Computed values

According to DFT-PBE, double perovskite Ba2ScSbO6 has a volume of 14 Å³ per atom. At the DFT-r2SCAN level, Ni6GaSe2 in I4mm, No. 107 shows a volume of 13 Å³ per atom.